Rb5Mn3O6 (I-42d) by PBE+U -> unit-cell parameter a 8.900 angstrom, c-axis length 15.12 angstrom